formula, space group, system, functional, remark, result
In4Ga3AlP8, Pm, "neutral In vacancy (site 1 of 4), 32-atom cell", BLYP, -, theoretical ε(lowest unoccupied) − ε(highest occupied) 0.000 eV
monoclinic In3Ga3P5As, Pm, "germanium-for-gallium substitution (site 1 of 3), 1 of 6 replaced", HSE06 hybrid DFT, -, theoretical ε(lowest unoccupied) − ε(highest occupied) 0.000 eV
tetragonal Sr2SnO4, P42/ncm, "chromium-for-tin substitution, 1 of 4 replaced", DD-RSH-CAM, -, theoretical ε(lowest unoccupied) − ε(highest occupied) 4.843 eV; net spin magnetisation per cell 2 μ_B; maximum atom-resolved spin moment 1.903 μ_B
monoclinic MgPbSn4Se6, P2/m, -, DFT (PBEsol), -, theoretical ε(lowest unoccupied) − ε(highest occupied) 0.000 eV
monoclinic PbCdSn2Se4, P2/m, "neutral cadmium-on-tin antisite (site 2 of 2), 32 atoms per supercell", BEEF-vdW, -, theoretical ε(lowest unoccupied) − ε(highest occupied) 0.000 eV
tetragonal CuPN2, I-42d, "rhodium-for-phosphorus substitution, 6.25% Rh-doped", DSH, -, theoretical ε(lowest unoccupied) − ε(highest occupied) 2.291 eV
rhombohedral CuInS2, R3m, "chlorine-for-sulfur substitution (next to 1 Cu and 3 In), 1 of 14 replaced", PBEsol+D3(BJ), -, theoretical ε(lowest unoccupied) − ε(highest occupied) 0.000 eV
CuCNS, P63mc, "I substituting for S, 1 in 8", DD-RSH-CAM, -, theoretical ε(lowest unoccupied) − ε(highest occupied) 2.522 eV; net spin magnetisation per cell 1 μ_B; maximum atom-resolved spin moment 0.417 μ_B
BiAt, C2/m, "P substituting for Bi (5-fold site), 1 in 12", rVV10, -, theoretical ε(lowest unoccupied) − ε(highest occupied) 0.068 eV
monoclinic Ba8BO15, Cm, -, LC-ωPBE, -, theoretical ε(lowest unoccupied) − ε(highest occupied) 5.578 eV; maximum atom-resolved spin moment 0.205 μ_B
cubic Ir3Si7, Im-3m, "neutral silicon vacancy (next to 4 Ir), 40 atoms per supercell", DFT (PBEsol), -, theoretical ε(lowest unoccupied) − ε(highest occupied) 0.000 eV
orthorhombic In7N2PAs4, Imm2, "tin-for-indium substitution (site 1 of 7), 14.3% Sn-doped", DFT (PBEsol), -, theoretical ε(lowest unoccupied) − ε(highest occupied) 0.000 eV
ZrI2, -, "neutral iodine vacancy (site 2 of 2) in a sheet, 36 atoms per supercell", DFT (PBEsol), -, theoretical ε(lowest unoccupied) − ε(highest occupied) 0.123 eV
Gd2SiO5, P21/c, "Sm substituting for Gd (9-fold site), 1 in 8", HISS, -, theoretical ε(lowest unoccupied) − ε(highest occupied) 5.602 eV; net spin magnetisation per cell 54 μ_B; maximum atom-resolved spin moment 6.878 μ_B
monoclinic BaMgSiS4, P21/m, "aluminum-for-magnesium substitution, 1 of 4 replaced", DD-r²SCANH, -, theoretical ε(lowest unoccupied) − ε(highest occupied) 1.958 eV; net spin magnetisation per cell 1 μ_B; maximum atom-resolved spin moment 0.301 μ_B
cubic Cs2KCuF6, Fm-3m, -, PBE0-1/3, -, theoretical ε(lowest unoccupied) − ε(highest occupied) 6.325 eV; maximum atom-resolved spin moment 1.371 μ_B
monoclinic PbSn4Se5, C2/m, "neutral interstitial hydrogen, 30 atoms per supercell", DFT-LDA, -, theoretical ε(lowest unoccupied) − ε(highest occupied) 0.000 eV
LiTaRuSi, F-43m, "neutral Si-on-Ru antisite, 32-atom cell", TM, -, theoretical ε(lowest unoccupied) − ε(highest occupied) 0.000 eV
monoclinic In4NPAs2, Pm, "oxygen-for-phosphorus substitution, 1 of 4 replaced", r²SCAN+D4, -, theoretical ε(lowest unoccupied) − ε(highest occupied) 0.000 eV
SnZnSSe, -, "bromine-for-selenium substitution in a sheet, 25% Br-doped", HISS, -, theoretical ε(lowest unoccupied) − ε(highest occupied) 0.569 eV; net spin magnetisation per cell 1 μ_B; maximum atom-resolved spin moment 0.150 μ_B
Rh2O3(II)-type Al2O3, -, "erbium-for-aluminum substitution, 1 of 16 replaced", B1WC, -, theoretical ε(lowest unoccupied) − ε(highest occupied) 5.497 eV; net spin magnetisation per cell 3 μ_B; maximum atom-resolved spin moment 2.944 μ_B
tetragonal BaZnSe2, P42/m, "antimony-for-zinc substitution, 1 of 8 replaced", HLE16, -, theoretical ε(lowest unoccupied) − ε(highest occupied) 0.826 eV
shandite (Ni3Pb2S2), -, "magnesium-for-nickel substitution, 1 of 12 replaced", mBJ, -, theoretical ε(lowest unoccupied) − ε(highest occupied) 0.000 eV
chalcopyrite CdGeAs2, -, "selenium-for-germanium substitution, 25% Se-doped", DFT-LDA, -, theoretical ε(lowest unoccupied) − ε(highest occupied) 0.000 eV
monoclinic AlB2N3, Pm, "neutral boron vacancy (site 1 of 4), 48 atoms per supercell", DSH, -, theoretical ε(lowest unoccupied) − ε(highest occupied) 3.066 eV; net spin magnetisation per cell 3 μ_B; maximum atom-resolved spin moment 0.598 μ_B
rhombohedral B5P3AsSb, R3m, "sulfur-for-phosphorus substitution (site 3 of 3), 1 of 12 replaced", r²SCAN+D3(BJ)-ATM+SOC, -, theoretical ε(lowest unoccupied) − ε(highest occupied) 0.000 eV
triclinic Y3TaO7, P-1, "phosphorus-for-oxygen substitution (site 1 of 7), 1 of 28 replaced", DFT (PBEsol), -, theoretical ε(lowest unoccupied) − ε(highest occupied) 0.614 eV
In4Te2SeS, R3m, "Bi substituting for Te (site 1 of 2), 1 in 8", DFT-LDA, -, theoretical ε(lowest unoccupied) − ε(highest occupied) 0.000 eV
double perovskite NaLa2RuO6, -, "rhenium-for-ruthenium substitution, 1 of 4 replaced", r²SCANh, not the ground state, theoretical ε(lowest unoccupied) − ε(highest occupied) 0.843 eV; net spin magnetisation per cell 7 μ_B; maximum atom-resolved spin moment 1.825 μ_B
monoclinic Ag2CdSnSSe3, Cm, "tellurium-for-selenium substitution (site 2 of 2), 1 of 12 replaced", HISS+SOC, -, theoretical ε(lowest unoccupied) − ε(highest occupied) 1.023 eV
rock-salt SnTe, Fm-3m, "sulfur-for-tellurium substitution, 1 of 16 replaced", r2SCAN meta-GGA, "doubtful: the cells may differ in a second way, such as a distortion that only some of them made, so their differences needn't come from the stated change", theoretical ε(lowest unoccupied) − ε(highest occupied) 0.188 eV
HgZnTe2, P2, "Cd substituting for Zn (site 2 of 2), 1 in 6", DFT (PBEsol), -, theoretical ε(lowest unoccupied) − ε(highest occupied) 0.083 eV